Computed values

At the DFT-r2SCAN level, Ca1 Ge1 Se4 Sn1 Sr1 (space group P-1) shows a volume of 27.8 Å³ per atom.